First-principles data

formula, space group, theory, static dielectric constant
monoclinic CuMg2O3, C2/m, r²SCAN and HSE06, 12.7
monoclinic CaSi7N10, Pc, r²SCAN, 13.2
monoclinic CaGeSiO5, C2/c, r²SCAN, 10.6
triclinic MnC4H4O4·4H2O, P-1, r²SCAN+U+rVV10 and HSE06, 4.8